According to PBEsol with a finer k-mesh on r²SCAN+rVV10 geometries, a shorted capacitor of wurtzite Al0.67Sc0.33N (0001) between Pt(111) electrodes (8 cation planes thick, ordered alloy with zigzag chains of the rarer cation, fcc Pt strained to fit the film, abrupt single-domain model, with Hf in place of all the outermost cations at its top interface) (remark: not checked against measurements) has an areal energy difference ΔE/A (polarised up minus polarised down) of -0.84 J m-2. At the r²SCAN+rVV10 level, a surface Ir atom (bonded to 9 Ir, and to Cl of the adsorbate; level with the adsorbate-free surface's top heavy atom; one of 5 alike) beside the adsorbed product of the step WCl5 → WCl4* + Cl* on bare Ir(111) (coverage 0.98 per nm²) (remark: the product may have lower forms) shows a minimum Ir–Ir bond length of 2.64 angstrom, a largest bonded Ir–Ir distance of 2.79 angstrom and a substrate–adsorbate bond distance d(Ir–Cl) of 2.43 angstrom. At the HSE06 ΔSCF on HSE06+D3(BJ) geometries level, a Hf atom (bonded to 5 O at 2.03 to 2.27 Å and 1 S at 2.48 Å; 2.0 Å from the defect's centre; 2.2 Å into the amorphous HfO2 from the interface) at an O vacancy (charge 0; 1.1 Å into the amorphous HfO2 from the interface) in a stack of single-layer MoS₂ with an amorphous HfO₂ overlayer (remark: atoms' shifts narrowly missed their lab check; one small model of the interface; includes a wider rearrangement of the stack; atoms move off their sites; the frozen core made Hf's shifts 21% too large in test molecules) shows a XPS binding-energy shift of Hf 4f from the same atom's defect-free value of 0.11 eV. At the ωB97M-V/SMD//B3LYP-D4 level, Ge–Ge bond scission by HF₂⁻ in water for the germanium model cluster Ge(GeH₃)(OH)₂–GeH₃ (4 extra explicit H2O, [etchant] = 1 M, associative pathway) (remark: this method missed its lab check) shows an electronic energy of the post-reactive complex measured from the reactants at infinite separation of -49.0 kJ mol⁻¹. At the HISS level, a Si vacancy near the interface of nitrided SiO₂ on the polar faces of 4H-SiC (0.6 Å into the 4H-SiC from interface 1, the Si face, (0001), of 4H-SiC against nitrided SiO2, at a site bonded to 3 C + 1 N) (remark: one site in one model; the defect moves or rebonds away from this site; the same calculation in HSE06 missed its lab check) shows a defect effective U parameter centered on charge state +1 of 0.99 eV. According to r²SCAN+rVV10 on rev-vdW-DF2 geometries, an ordered monolayer of the alcohol C10H5F17O (R-OH → RO* + ½ H2, R = 1H,1H,2H,2H-perfluorodecyl) on clean Al(111) (remark: this kind of calculation missed its lab check) has a surface coverage that minimizes the energy per molecule (out of 2.42, 2.9 and 3.63) of 2.42 molecules/nm². According to RPBE//rev-vdW-DF2, SiH4 adsorbed on Ni/Si-terminated NiSi(111) precovered with 1.3 iPr-amd per nm² (1.54 nm² cell, iPr-amd: N,N'-diisopropylacetamidinate) (remark: the same calculation in rev-vdW-DF2 missed its lab check on clean surfaces; an adsorbed state may be short-lived) has a ΔE_ads (negative for stable adsorption) of 0.17 eV. According to r²SCAN+rVV10, the band of the up-and-down vibration of H bonded to three Mo (mixed with the in-plane vibration of H bonded to three Mo; one mode per cell) at the reacting site before the step OMe* + H* → MeOH (earlier: MeOH dissociates at a bond to H) on clean Mo(110) (1.1 nm² supercell) (remark: such values missed their lab check in r2SCAN+rVV10) has a harmonic frequency ω of 1150 cm^-1 and a ν̃_harm with H replaced by ²H of 814 cm^-1.